First-principles data

Compound & System & Method & Remark & C_Q(¹⁷O) [MHz] & Quadrupolar asymmetry parameter η$_{Q}$ \\
\hline
amorphous InGaZnO$_{4}$ quenched at 3 K/ps & O atom (bonded to 2 In and 1 Ga; 2.77 Å from the defect) at an O vacancy holding one H (charge +1; as H on metal; the missing O was bonded to 2 In and 1 Ga; nearest metals Ga at 1.8 Å, In at 2.0 Å, In at 2.4 Å, Zn at 3.2 Å and Zn at 3.3 Å) & r²SCAN & such values missed their lab check; a learned potential made the glass & 4.33 & 0.76 \\